DFT results

amorphous Ga2O3, O atom (bonded to 3 Ga; 2.08 Å from the defect) at an O vacancy with one H 2.3 Å away (charge -1; as H on metal; the missing O was bonded to 3 Ga; the metals nearest to the vacant site are Ga at 1.0 Å, Ga at 1.7 Å, Ga at 3.0 Å, Ga at 3.5 Å and Ga at 3.6 Å); DFT (r2SCAN) (remark: such values missed their lab check; a learned potential made the glass; metals trap two of the electrons; includes a lasting rearrangement of the glass); ¹⁷O quadrupolar coupling constant C_Q 5.91 MHz; asymmetry parameter η of the electric field gradient tensor 0.21
hydroxylated monoclinic ZrO2(-111), with 4.5 bridging OH per nm², reaction O-H* + (O)2Zr(NEtMe)2* → (O)3Zr(NEtMe)* + HNEtMe (later ligand exchange; following O-H* + Zr(NEtMe)4 → O-Zr(NEtMe)3* + HNEtMe and then O-H* + O-Zr(NEtMe)3* → (O)2Zr(NEtMe)2* + HNEtMe; the grafted Zr is bonded to four O of the surface), 1.33 nm² cell; r2SCAN+rVV10; zero-point correction to the activation barrier (from an intermediate) -0.09 eV
amorphous InGaO_x (In/Ga = 1/2), O atom (of a hydroxyl; neighbours Ga at 2.10 Å (which has 5 O), In at 2.18 Å (5 O), In at 2.32 Å (6 O); H at 0.976 Å; 0.98 Å from the defect) at interstitial H (charge -1; as a hydroxyl; nearest metals Ga at 2.5 Å, Ga at 2.6 Å, In at 2.6 Å, Ga at 2.8 Å and In at 2.8 Å); LAK ΔSCF on r2SCAN geometries (remark: a learned potential made the glass; metals trap two of the electrons, and in HSE06 such forms are almost never as stable as charge +1; includes a lasting rearrangement of the glass; without the cell's charged background, about 0.2 eV higher per unit of positive charge); ΔBE(O 1s) relative to the O mean in the defect-free film 1.66 eV
bare β-Si3N4(0001), surface Si atom (bonded to 3 N, and to N of the adsorbate; 0.2 Å below the adsorbate-free surface's top heavy atom; one of 2 alike) beside reacted Ta(NMe2)5 (split into C8H23N4Ta (on N and Si), H (on N) and C2H6N (on Si)), coverage 0.67 per nm²; PBEsol ΔSCF on r2SCAN+rVV10 geometries (remark: its lab check passed, but had no case like this; the surface is metastable, as it has a lower form; other products may be lower); Si 2p3/2 BE (vs. E_vac of the adsorbate-free surface, one-point calibration to experiment) 107.01 eV; Si 2p3/2 core-level shift with respect to the substrate line 0.28 eV